## FeMnSr2O6 (space group Fm-3m, no. 225)
r2SCAN+U results
reflectance at 450 nm: 25 %
reflectance at 550 nm: 20 %
reflectance at 633 nm: 12 %
reflectance at 650 nm: 10 %

## RuLa (space group P63/mmc, no. 194)
r2SCAN results
reflectance at 450 nm: 56 %
reflectance at 550 nm: 61 %
reflectance at 633 nm: 57 %
reflectance at 650 nm: 57 %

## Rh12Zr3Sc (space group P4/mmm, no. 123)
r2SCAN results
reflectance at 450 nm: 54 %
reflectance at 550 nm: 53 %
reflectance at 633 nm: 69 %
reflectance at 650 nm: 69 %

## PtIr5V2 (space group Amm2, no. 38)
r2SCAN results
reflectance at 450 nm: 70 %
reflectance at 550 nm: 66 %
reflectance at 633 nm: 65 %
reflectance at 650 nm: 64 %